When Cd3RuSe16Zn12 (space group I-42m) is calculated with r2SCANh, the net spin moment is 0.06 μ_B/atom. When the (110) surface of Ca2NiAlO5 (space group Ima2) is calculated with r2SCAN meta-GGA (remark: on the second side of (110), next to Ni and O), the r2SCAN energy of H2 fragments coadsorbed on neighboring sites is -0.66 eV. We ran r2SCAN meta-GGA on CoNb4Si(310) (space group P4/mcc) (no spin) and found that its surface formation energy is 2.80 J/m^2. When BaPbO2 (space group C2/c) is calculated with r2SCAN meta-GGA, the density is 7.81 g/cc, the energy above the convex hull of competing phases is 59 meV per atom and the cohesive energy Ec is 4.67 eV atom⁻¹.